{"formula": "Ta5W2", "sg": "#166", "xc": "DFT-HSE06", "near-Fermi-level density of states (DOS, window half-width ≈ 0.2 eV) [states/eV per atom]": 0.701}
{"formula": "As3GaIn5Sb3", "sg": "#25", "case": "uniaxial [100] strain of +3.6%", "xc": "PET-OMat-S (machine-learned potential)", "energy relative to the unstrained structure [meV atom⁻¹]": 7.261, "uniaxial stress σ (positive in tension) [GPa]": 2.019}